## cinnabar-type CdTe, in the unit cell of HgTe
PET-MAD-S 1.6 (machine-learned potential) results
remark: doubtful
Hill shear modulus: 15.03 GPa
Hill Young's modulus E$_{H}$: 39.27 GPa
elastic tensor component C$_{11}$: 50.66 GPa
elastic tensor component C$_{12}$: 19.36 GPa
elastic tensor component C$_{13}$: 27.59 GPa
elastic tensor component C$_{33}$: 55.72 GPa
experiment: unstrained CdTe (F-43m): shear modulus 14.2 GPa; unstrained CdTe (cubic, F-43m): Young's modulus 36.52 GPa

## LiAgTaNbO$_{6}$ (No. 146)
SevenNet-0 (machine-learned potential) results
Hill shear modulus: 38.39 GPa
Hill Young's modulus E$_{H}$: 102.3 GPa
elastic tensor component C$_{11}$: 162.9 GPa
elastic tensor component C$_{12}$: 70.49 GPa
elastic tensor component C$_{13}$: 66.98 GPa
elastic tensor component C$_{33}$: 179.5 GPa